formula, method, remark, energy of the segregated solute minus that at its most stable site in bulk Ir [eV]
Pt grain-boundary diffusion in fcc Ir along the Σ5 (210)[001] symmetric tilt boundary, r2SCAN, this method missed its lab check, -0.50